DFT results

Crystal	Symmetry	Theory	Remark	Result
AuCuIn2O4	P-6m2	LAK	-	hole effective mass (harmonic mean over directions) 3.298 m_0
Cd₅HgZn₂S₈	No. 156	GGA-PBEsol	-	hole effective mass (harmonic mean over directions) 0.351 m_0; G_VRH 19.11 GPa; Young's modulus (Voigt–Reuss–Hill average) 52.12 GPa; single-crystal elastic constant C11 86.93 GPa; single-crystal elastic constant C12 50.79 GPa
CsKRb₂Mg₄Bi₄	No. 107	GGA-PBEsol	-	hole effective mass (harmonic mean over directions) 0.408 m_0; G_VRH 11.78 GPa; Young's modulus (Voigt–Reuss–Hill average) 29.29 GPa; single-crystal elastic constant C11 44.43 GPa; single-crystal elastic constant C12 8.26 GPa
Cd2AlPN4	Pmn21	r2SCAN meta-GGA	-	hole effective mass (harmonic mean over directions) 1.329 m_0
YAuO₂	No. 166	r²SCAN+D3(BJ)-ATM	doubtful	hole effective mass (harmonic mean over directions) 0.573 m_0
InAl₂P₂As	No. 156	TASK	-	hole effective mass (harmonic mean over directions) 0.297 m_0
Bi₂STeI₂	No. 156	r²SCAN+D3(BJ)	-	hole effective mass (harmonic mean over directions) 0.840 m_0
CaLa₂ZrO₆	No. 148	optB88-vdW	-	hole effective mass (harmonic mean over directions) 2.100 m_0